Computed values

GFN1-xTB (tight binding) predicts that rock-salt GaN (space group Fm-3m) has an energy relative to the wurtzite structure of 382.5 meV/atom.
optB88-vdW predicts that rock-salt LaN (space group Fm-3m) has an energy relative to the wurtzite structure of -51.40 meV/atom.